## Ba₂CuAgAu₆ (space group No. 12)
r2SCAN results
per-atom electron population of the occupied Ba(5p) states: 6.0
occupied Ba 5p band center relative to the Fermi level: -14.12 eV
per-atom electron population of the occupied Cu(3d) states: 9.8
occupied Cu 3d band center relative to the Fermi level: -2.70 eV
per-atom electron population of the occupied Ag(4d) states: 9.9
occupied Ag 4d band center relative to the Fermi level: -4.91 eV

## Sc5Ni2Cu (space group I4/mcm)
r2SCAN results
per-atom electron population of the occupied Sc(3d) states: 1.9
occupied Sc 3d band center relative to the Fermi level: -1.63 eV
per-atom electron population of the occupied Ni(3d) states: 8.9
occupied Ni 3d band center relative to the Fermi level: -2.30 eV
per-atom electron population of the occupied Cu(3d) states: 9.7
occupied Cu 3d band center relative to the Fermi level: -3.21 eV

## CrFe₂GaC (space group No. 123)
r2SCAN results
per-atom electron population of the occupied Cr(3d) states: 5.2
occupied Cr 3d band center relative to the Fermi level: -2.30 eV
per-atom electron population of the occupied Fe(3d) states: 6.6
occupied Fe 3d band center relative to the Fermi level: -2.90 eV
per-atom electron population of the occupied Ga(4s) states: 1.2
occupied Ga 4s band center relative to the Fermi level: -7.58 eV

## Pd5In2Ga (space group Pbam)
r2SCAN results
per-atom electron population of the occupied Pd(4d) states: 9.3
occupied Pd 4d band center relative to the Fermi level: -3.18 eV
per-atom electron population of the occupied In(5s) states: 1.1
occupied In 5s band center relative to the Fermi level: -6.40 eV
per-atom electron population of the occupied In(5p) states: 2.0
occupied In 5p band center relative to the Fermi level: -3.91 eV

## CuAu₂ZnGa (space group No. 11)
r2SCAN results
per-atom electron population of the occupied Cu(3d) states: 9.8
occupied Cu 3d band center relative to the Fermi level: -3.04 eV
per-atom electron population of the occupied Au(5d) states: 9.7
occupied Au 5d band center relative to the Fermi level: -5.44 eV
per-atom electron population of the occupied Zn(3d) states: 10
occupied Zn 3d band center relative to the Fermi level: -8.01 eV

## Sc₃Pt₁₂Al (space group No. 123)
r2SCAN results
per-atom electron population of the occupied Sc(3d) states: 1.9
occupied Sc 3d band center relative to the Fermi level: -3.11 eV
per-atom electron population of the occupied Pt(5d) states: 9.0
occupied Pt 5d band center relative to the Fermi level: -3.45 eV
per-atom electron population of the occupied Al(3p) states: 2.1
occupied Al 3p band center relative to the Fermi level: -4.98 eV

## Sc₂SnSe (space group No. 59)
r2SCAN results
per-atom electron population of the occupied Se(4p) states: 4.8
occupied Se 4p band center relative to the Fermi level: -4.72 eV

## Hf₄SnSb₇ (space group No. 6)
r2SCAN results
per-atom electron population of the occupied Sb(5s) states: 1.6
occupied Sb 5s band center relative to the Fermi level: -9.63 eV
per-atom electron population of the occupied Sb(5p) states: 3.4
occupied Sb 5p band center relative to the Fermi level: -3.30 eV

## RuGa₃ (space group No. 136)
r2SCAN results
per-atom electron population of the occupied Ru(4d) states: 7.5
occupied Ru 4d band center relative to the valence band maximum: -2.55 eV
per-atom electron population of the occupied Ga(4s) states: 1.1
occupied Ga 4s band center relative to the valence band maximum: -6.04 eV
per-atom electron population of the occupied Ga(4p) states: 1.8
occupied Ga 4p band center relative to the valence band maximum: -3.44 eV

## Mn₂C (space group No. 60)
r2SCAN results
per-atom electron population of the occupied Mn(3d) states: 5.6
occupied Mn 3d band center relative to the Fermi level: -2.53 eV
per-atom electron population of the occupied C(2p) states: 3.5
occupied C 2p band center relative to the Fermi level: -5.07 eV

## Tl₂ThI₂Br₄ (space group No. 12)
r2SCAN+rVV10 results
per-atom electron population of the occupied Tl(6s) states: 2.0
occupied Tl 6s band center relative to the valence band maximum: -3.57 eV
per-atom electron population of the occupied Tl(6p) states: 0.8
per-atom electron population of the occupied Th(6d) states: 2.2
per-atom electron population of the occupied Th(5f) states: 0.6
occupied Th 5f band center relative to the valence band maximum: -0.95 eV

## La₃NiGa₁₀ (space group No. 47)
r2SCAN results
per-atom electron population of the occupied La(5d) states: 2.1
occupied La 5d band center relative to the Fermi level: -2.22 eV
per-atom electron population of the occupied La(4f) states: 0.1
occupied La 4f band center relative to the Fermi level: -1.60 eV
per-atom electron population of the occupied Ni(3d) states: 8.9
occupied Ni 3d band center relative to the Fermi level: -2.17 eV